Simulation summary

When monoclinic BiRuO<sub>4</sub> in C2/c, No. 15 is calculated with r2SCAN+rVV10, the ρ is 8.52 g/cm^3 and the cohesive energy is 4.70 eV atom⁻¹.